Computed values

Formula; Space group; Case; Method; Remark; Mean atomic volume [Å³ per atom]
Y3Te2Se2; C2/m; -; DFT-HSE06; -; 29
Pd8PtCa3; #166; -; DFT-HSE06; -; 18
HfSeTe; #5; -; rev-vdW-DF2; doubtful: it relaxed to a cell whose proportions differ from the given one's by over 8%; 29
CS2; #64; -1.6% biaxial strain in the (001) plane; rVV10; -; 24